Computed values

- wurtzite Zn0.67Mg0.33O doped with Ga (4.17% of cation sites), charge-compensated by cation vacancies (2.08% of cation sites), stress-free, one quasi-random Zn29Mg16Ga2O48 cell: r2SCAN+rVV10 cell volume per cation 23.40 Å³, c/a ratio 1.588, average internal cell parameter u, in units of c 0.3860
- layered hexagonal (held flat) ZnO with Be on 25% of the cation sites, clamped to the wurtzite phase's (0001) plane at 0% biaxial strain, one quasi-random Zn36Be12O48 cell: r2SCAN+rVV10 cell volume per cation 20.61 Å³, c/a ratio 1.616, σin-plane, mean (+ tensile, − compressive) -11.9 GPa
- Pca2₁ HfO2 with 12.5% Ho on cation sites, compensated by vacancies on 3.12% of O sites, stress-free, one quasi-random Hf28Ho4O62 cell, uniform polarization reversal with the polar and spacer layers swapping roles: r2SCAN+rVV10 (remark: 4f levels left out) volume per cation site at the transition state 33.86 Å³, calculated Eg (at the transition state) 4.42 eV
- rock salt ZnO with Li on 8.33% of the cation sites and Al on 8.33% of the cation sites, stress-free, one quasi-random Zn40Li4Al4O48 cell: r2SCAN+rVV10 cell volume per cation 18.79 Å³
- P42/nmc tetragonal HfO2 containing 12.5% cerium on the metal sites, clamped to the polar phase's (001) plane at -2% biaxial strain, in its own lowest orientation, one quasi-random Hf28Ce4O64 cell: r2SCAN+rVV10 (remark: the tetragonal cell is distorted, and is tetragonal only on average) cell volume per cation 33.80 Å³, σin-plane, mean (+ tensile, − compressive) -5.3 GPa
- polar orthorhombic (Pca21) ZrO2 with Ga on 6.25% of the cation sites and compensating vacancies on 1.56% of the O sites, (001) film at +1% biaxial strain, one quasi-random Zr30Ga2O63 cell, uniform polarization reversal with the polar and spacer layers swapping roles: r2SCAN+rVV10 volume per cation site at the transition state 34.32 Å³, calculated Eg (at the transition state) 4.04 eV
- Be+Sn co-substituted GaN in the zinc blende structure (cation site fractions: Be 12.5%, Sn 12.5%), stress-free, one quasi-random Ga36Be6Sn6N48 cell: r2SCAN+rVV10 cell volume per cation 22.54 Å³
- layered hexagonal (held flat) GaN with Ca on 16.7% of the cation sites and Si on 16.7% of the cation sites, clamped to the wurtzite phase's (0001) plane at 0% biaxial strain, one quasi-random Ga32Ca8Si8N48 cell: r2SCAN+rVV10 cell volume per cation 23.26 Å³, c/a ratio 1.589, σin-plane, mean (+ tensile, − compressive) -11.9 GPa
- La,P:HfO2, orthorhombic Pbcn, 3.12% La + 3.12% P on cation sites, stress-free, one quasi-random Hf30LaPO64 cell: r2SCAN+rVV10 cell volume per cation 36.44 Å³
- Mg/Si co-substituted wurtzite AlN with cation-site fractions of 16.7% Mg and 16.7% Si, (0001) film at -1% biaxial strain, one quasi-random Al32Mg8Si8N48 cell, uniform polarization reversal through the layered hexagonal structure: r2SCAN+rVV10 volume per cation site at the transition state 18.69 Å³, c/a ratio at the transition state 1.470, calculated Eg (at the transition state) 3.62 eV
- planar-constrained hexagonal h-Al0.75Sc0.25N with 2.08% of the cations replaced by Zn and 2.08% by Hf, stress-free, one quasi-random Al34Sc12HfZnN48 cell: r2SCAN+rVV10 cell volume per cation 21.47 Å³, c/a ratio 1.258
- Si-doped polar orthorhombic Hf0.75Zr0.25O2 (Pca2₁) with Si on 3.12% of cation sites, stress-free, one quasi-random Hf23Zr8SiO64 cell, lowest unconstrained path found for polarization reversal in 32 formula units: r2SCAN+rVV10 volume per cation site at the transition state 33.35 Å³, calculated Eg (at the transition state) 4.75 eV
- planar-constrained hexagonal h-GaN with 12.5% of the cations replaced by Mg and 12.5% by Sn, stress-free, one quasi-random Ga36Mg6Sn6N48 cell: r2SCAN+rVV10 cell volume per cation 23.10 Å³, c/a ratio 1.381
- antipolar orthorhombic (Pbca) ZrO2 with Sr on 6.25% of the cation sites and compensating vacancies on 3.12% of the O sites, clamped to the polar phase's (111) plane at +2% biaxial strain, in its own lowest orientation, one quasi-random Zr30Sr2O62 cell: r2SCAN+rVV10 cell volume per cation 35.09 Å³, σin-plane, mean (+ tensile, − compressive) 6.0 GPa
- wurtzite AlN with Be on 16.7% of the cation sites and Ge on 16.7% of the cation sites, stress-free, one quasi-random Al32Be8Ge8N48 cell, lowest unconstrained path found for polarization reversal in 48 formula units: r2SCAN+rVV10 volume per cation site at the transition state 20.48 Å³, c/a ratio at the transition state 1.626, calculated Eg (at the transition state) 3.13 eV
- layered hexagonal (held flat) AlN with Sr on 4.17% of the cation sites and Ge on 4.17% of the cation sites, stress-free, one quasi-random Al44Sr2Ge2N48 cell: r2SCAN+rVV10 cell volume per cation 20.24 Å³, c/a ratio 1.270